[r2SCAN meta-GGA] Re diffusion in bulk Mo (remark: this method missed its lab check): E(substitutional Re) − E(most stable Re state there) = 0.00 eV, E(Re_Mo + V_Mo pair) − E(most stable Re state there) = 2.89 eV
[DD-r2SCAN] wurtzite gallium mononitride, complex formed by a lithium substitutional on gallium and a magnesium substitutional on gallium, net magnetization 2 μB (q = +1), 1 μB (q = 0) (remark: the same atoms are lower as another defect; from an extrapolated curve; such values missed their lab check): reorganisation energy λ for q = +1, starting at the q = 0 equilibrium geometry = 0.93 eV, HR factor, q = +1, starting at the q = 0 geometry = 22
[RPBE] germanium (space group Fd-3m), ordered alloy formed by replacing 1 out of every 16 Ge atoms with Si, electrically neutral F-43m cell of Ge15Si, shear loading along [11-2] on (111), fully relaxed apart from the imposed shear (remark: not checked against measurements; earlier instabilities weren't tested): ideal shear strength (ISS) taken as the first peak in true stress = 5.06 GPa, shear strain (engineering) at peak stress = 24.5 %, solute-induced relative change in the ideal shear strength (ISS) of the host = 2.5 %
[r2SCAN meta-GGA] amorphous In-Zn-O with In:Zn = 1:5, In atom (with a share of the trapped electrons; neighbours O at 2.11, 2.15 and 2.17 Å; nearest metal Zn at 2.52 Å; 1.65 Å from the defect) at an O vacancy with one H 3.5 Å away (charge -1; as H on metal; the missing O was bonded to 1 In and 3 Zn; the metals nearest to the vacant site are In at 1.6 Å, Zn at 1.9 Å, Zn at 2.6 Å, Zn at 2.6 Å and Zn at 3.0 Å) (remark: such values missed their lab check, which had only other elements; a learned potential made the glass; metals trap two of the electrons, and in HSE06 such forms are almost never as stable as charge +1; includes a lasting rearrangement of the glass): ¹¹⁵In quadrupole coupling C_Q (eQV_zz/h) = -454 MHz, EFG asymmetry parameter η = 0.34
[r2SCAN meta-GGA] zirconium disilicide (space group Cmcm), vacancy-mediated titanium diffusion, replacing Zr, paired with a vacancy on the Zr sublattice, axis lengths c < a < b, element-rich limits from the pure elements or spontaneous vacancy formation, ignoring other compounds (remark: this method missed its lab check; diffusion in real samples may be far faster): activation energy of diffusion with equilibrium vacancies, Zr-rich = 8.00 eV, activation energy of diffusion with equilibrium vacancies, Si-rich = 6.42 eV
[ωB97M-V/C-PCM//B3LYP-D4] aqueous cleavage of the In-O bond of In(OH)2(H2O)-OZn(OH)(H2O)2 (a cluster model of an oxide of In, Ga, Zn or Sn, such as IGZO or ITO) by oxalic acid, extra explicit waters: 3, etchant: 1 M, path: new group binds to the metal first (remark: this method missed its lab check; the change with temperature is unreliable; the metal has fewer neighbors than in many solids, so may react far more easily than its film; the metal may hold too few waters; ωB97M-V's barriers on metals are below measured ones; forms with a further bridge, which can be much lower, were left out): base-10 logarithm of the per-bond Eyring rate in s⁻¹ at 80 °C and an etchant concentration of 1 mol L⁻¹ = 5.0
[HISS] 4H-SiC (space group P63mc), As on Si's site next to Cl on C's site, on the hexagonal site of Si and the quasi-cubic site of C, net spin 0 μB at charge +2 and 1 μB at charge +1, in a metastable form at charge +1 (remark: other motions may carry the capture; the carrier moves to other atoms on the way, and a lower barrier may exist; such barriers missed their lab check, and real ones can be far lower): Eb (Marcus), electron capture, q = +2 = 0.03 eV
[r2SCAN-D4/SMD//B3LYP-D4 with 12 explicit outer waters] reaction [Ru(OH)4(H2O)2] + H3PO4 ⇌ [Ru(H2PO4)(OH)3(H2O)2] + H2O in aqueous solution, ligand, in any protonation state: phosphate (remark: not checked against measurements, and ωB97M-V/SMD's mean absolute error on binding constants is 2.5 log units): log10 equilibrium constant (25 °C) = -1.4